Simulation summary

formula; case; theory; remark; length of the new Si-N bond in the product [Å]
α-cristobalite SiO2(101) functionalized with 4.9 NH2 groups per square nanometer; reaction N-H* + SiH2(NEt2)2 → N-SiH2(NEt2)* + HNEt2 (first ligand exchange), 1.63 nm² cell; r²SCAN+rVV10; the surface is metastable, as it has a lower form; 1.72